Crystal; Case; Theory; Remark; Enthalpy minus the summed enthalpies of the isolated reactants, all at 298 K [kJ/mol]
the reactant complex of the gas-phase reaction Ru(C2H5)Cp(CO) + Si(OOH)(OSiH3)3 → RuH(OOSi(OSiH3)3)(C2H5)Cp(CO); "singlet; second reactant: a molecular model of a hydroperoxide; surface modeled: silica"; PBE0-D3(BJ)//ωB97X-D3(BJ); not checked against measurements; -46.7
the reactant complex of the gas-phase reaction Hf(CH3O)3Cp + cyclo[OSiH2OSiH2OSiH2] → Hf(OSiH2OSiH2OSiH2OCH3)(CH3O)2Cp; "singlet; second reactant: a molecular model of a siloxane ring of three Si; surface modeled: silica"; PW6B95-D3(BJ)//ωB97X-D3(BJ); not checked against measurements; -61.3
an intermediate of the gas-phase ligand exchange Ni(EtCp)2 + AlH3 → NiH(EtCp) + AlH2(EtCp); triplet, with both the old and the new bonds; ωB97M-V//ωB97X-D3(BJ); not checked against measurements; -65.6
the product complex of the gas-phase reaction HF + Si(OH)3(Si(OH)3) → SiH(OH)3 + SiF(OH)3; "singlet; second reactant: a molecular model of an oxygen vacancy, which is an Si-Si bond; surface modeled: silica"; r2SCAN-D4//ωB97X-D3(BJ); not checked against measurements; -223.8
gas-phase InF3···Si2H6 adduct formed prior to ligand exchange to InHF2 and SiH3SiH2F; spin singlet; ωB97M-V//ωB97X-D3(BJ); not checked against measurements; -39.7
initial complex formed between PtCl2(CO)2 and HCOOH in the gas phase before protolytic cleavage to Pt(HCOO)Cl(CO)2 and HCl; spin singlet; PW6B95-D3(BJ)//ωB97X-D3(BJ); not checked against measurements; -33.4
product complex of the gas-phase reaction Hf(CH3O)(MeCp)2(CH3) + Si(NH2)4 → Hf(MeCp)2(CH3)(NH2) + Si(NH2)3(OCH3); "singlet; second reactant: a molecular model of an amino group; surface modeled: silicon nitride"; ωB97M-V//ωB97X-D3(BJ); not checked against measurements; -18.0
product complex of the gas-phase ligand exchange TiCpCl3 + AlH3 → TiHCpCl2 + AlH2Cl; spin singlet; ωB97M-V//ωB97X-D3(BJ); not checked against measurements; -141.2
the reactant complex of the gas-phase addition MoO2Cl2 + NH3 → Mo(NH2O)(OH)Cl2; singlet; PBE0-D3(BJ)//ωB97X-D3(BJ); not checked against measurements; -68.1
the reactant complex of the gas-phase insertion WOF4 + SiH2 → WO(SiH2F)F3; singlet; r2SCAN-D4//ωB97X-D3(BJ); not checked against measurements; -49.8
the product complex of the gas-phase ligand exchange InF3 + AlH3 → InHF2 + AlH2F; singlet; r2SCAN-D4//ωB97X-D3(BJ); not checked against measurements; -385.5
reactant complex of the gas-phase reaction Ru(tmm)(CO)2 + SiH(OSiH3)3 → RuH(Si(OSiH3)3)(tmm)(CO)2; "singlet; second reactant: a molecular model of a hydride; surface modeled: silica; tmm: trimethylenemethane"; PBE0-D3(BJ)//ωB97X-D3(BJ); not checked against measurements; -128.0
reactant complex of the gas-phase reaction HN(CH3)2 + Si(OH)3(Si(OH)3) → SiH(OH)3 + Si(OH)3(N(CH3)2); "singlet; second reactant: a molecular model of an oxygen vacancy, which is an Si-Si bond; surface modeled: silica"; PW6B95-D3(BJ)//ωB97X-D3(BJ); not checked against measurements; -44.4
post-reaction complex of the ligand exchange TaF5 + AlI3 → TaF4I + AlFI2 in the gas phase; spin singlet; PW6B95-D3(BJ)//ωB97X-D3(BJ); not checked against measurements; -123.8
entrance-channel complex of the protolysis WF6(g) + HN(CH3)2(g) → W(N(CH3)2)F5(g) + HF(g); spin singlet; ωB97M-V//ωB97X-D3(BJ); not checked against measurements; -62.5
post-reaction complex of the ligand exchange TiI4 + AlCl3 → TiClI3 + AlCl2I in the gas phase; spin singlet; r2SCAN-D4//ωB97X-D3(BJ); not checked against measurements; -47.3